* decomposition of surface-bound CH3CH(CH3)OH to surface-bound CH3CH(CH3)O and H on Ru(0001) with 9.8 coadsorbed O atoms per nm², A = 1.02 nm²: harmonic transition-state theory on RPBE//rev-vdW-DF2 (remark: may be too fast, as any rise to the separated fragments isn't counted) decadic logarithm of the forward rate coefficient in s⁻¹ at 200 °C 0.1, decadic logarithm of the forward rate coefficient in s⁻¹ at 300 °C 2.3, decadic logarithm of the forward rate coefficient in s⁻¹ at 400 °C 3.9